formula	symmetry	system	method	remark	relative energy vs. the Pbam polymorph [meV per atom]
Ta₂O₅ (tantalum pentoxide)	Cmmm	-	MACE-MPA-0 (machine-learned potential)	-	-75.55
Sr2Mn2O5	P4/mmm	started as P4/mmm	SCAN	not the ground state; doubtful: it includes the strain energy of another functional's geometry	46.25